Ca3Ag3As2P in P-62m / DFT (PBE) (remark: doubtful: it includes the strain energy of another functional's geometry) / energy of mixing from CaAgAs and CaAgP in the P-62m structure 5.426 meV/atom